First-principles data

formula, space group, case, method, result
RbKMg2P2, P4mm, -, r²SCAN, a-axis length 4.465 Å; cell length c 7.790 Å; D_calc 2.514 g/cm3; mean NN distance 2.903 Å
ordered In₀.₅Al₂.₅N₂As, R3, +2.4% biaxial strain in the (0001) plane, r²SCAN, a-axis length 6.161 Å; cell length c 17.88 Å; D_calc 3.862 g/cm3; mean NN distance 2.008 Å; minimum first-shell coordination distance d_min of N 1.853 Å; first-shell N bond distance (max.) 1.964 Å